DFT-r2SCAN predicts that LiTiIr2 (Fm-3m) has a formation energy of -0.71 eV/atom.

r²SCAN+rVV10 gives BaMg2Sb2 (P-3m1) (remark: without LO-TO splitting) a highest zone-center phonon of 246 cm-1.

DFT-r2SCAN gives LaZn2In2 (I4/mmm) a highest vibration at Γ, without the longitudinal shift of 230 cm⁻¹, a lowest optical vibration of 75 cm⁻¹ and a frequency of La in step with its own copies of 74 cm⁻¹.

DFT-r2SCAN gives Y2Zn3Si (P3m1) a density of 5.69 g/cm³, an energy above competing phases of 36 meV/atom, a cohesive energy of 3.44 eV/atom and a states at Fermi level of 0.33 per eV per atom.

linear response in PBEsol gives PdAuBi2 (P-3m1) an electron-phonon coupling λ of 0.52.

DFT-r2SCAN predicts that 2H-SnS2 (P-3m1) (temperature: 600, doping: 20) has a conductivity mass with 10²⁰ electrons per cm³ at 600 K of 0.52 mₑ, a complexity factor with 10²⁰ electrons per cm³ at 600 K of 6.4, a peak power factor with electrons at 600 K for 10 fs along the best axis of 73.0 μW/(cm K²), a conductivity mass with 10²⁰ holes per cm³ at 600 K of 1.42 mₑ, a complexity factor with 10²⁰ holes per cm³ at 600 K of 5.5 and a peak power factor with holes at 600 K for 10 fs along the best axis of 79.6 μW/(cm K²).

DFT-HSE06 gives CdGaPS (Pmn21) a volume of 22.7 Å³/atom.

DFT-r2SCAN gives KNa2Al3F12 (C2/m) a formation energy of -3.58 eV/atom.

DFT-HSE06 predicts that Cs3AgCl2 (P4/mmm) has a theoretical least direct gap of 1.87 eV.

DFT-PBEsol gives CuBe3 (P63/mmc) a logarithmic mean energy of the phonons that couple of 36.8 meV, a London penetration depth without defects of 30 nm, a coherence length without defects of 867 nm, a spread of the superconducting gap over the Fermi surface of 59 % and a product of λ and the phonons' mean square energy of 979 meV².

r²SCAN+rVV10 gives cesium monoantimonide (CsSb) (I41/a) a formation energy of -0.61 eV/atom.

DFT-r2SCAN gives BaOsGe3 (I4mm) a density of 8.35 g/cm³, an energy above competing phases of 104 meV/atom, a cohesive energy of 4.65 eV/atom and a states at Fermi level of 0.44 per eV per atom.

DFT-PBEsol gives Na2BaZn (P4mm) a formation energy of 0.01 eV/atom.

DFT-r2SCAN predicts that Y3P2Se (Immm) has a magnetic moment of 0.00 μB/atom.

DFT-r2SCAN gives NiH (Fm-3m) a magnetic moment of 0.00 μB/atom.

vdW-DF-cx gives TaSeS (P3m1) a density of 8.10 g/cm³ and a states at Fermi level of 0.51 per eV per atom.

r²SCAN+rVV10 predicts that Sc2MoO6 (R3) has a density of 4.16 g/cm³ and a cohesive energy of 6.55 eV/atom.

DFT-r2SCAN predicts that Cs2LiGaF6 (P-3m1) has a density of 4.47 g/cm³, an energy above competing phases of -5 meV/atom and a cohesive energy of 4.19 eV/atom.

r²SCAN+rVV10 predicts that zinc sulphate (ZnSO4) (Cmcm) has a magnetic moment of 0.00 μB/atom.

DFT-r2SCAN predicts that shandite-type Ni3Sn2S2 (R-3m) has a formation energy of -0.39 eV/atom.

DFT-r2SCAN gives Zn2AlSbN4 (I-4) a volume of 12.2 Å³/atom.

the Wannier-Mott model (on r²SCAN's masses and permittivity) gives lithium bismuthate (LiBiO3) (R3c) a radius of the exciton by the Wannier-Mott model of 8.0 Å and a binding energy of the exciton by the Wannier-Mott model of 0.142 eV.

r²SCAN+rVV10 gives Li3BaCd2P3 (R3m) a density of 4.31 g/cm³, an energy above competing phases of 6 meV/atom and a cohesive energy of 3.03 eV/atom.

DFT-HSE06 gives Ra2IBrF2 (P4mm) a theoretical band gap of 5.50 eV.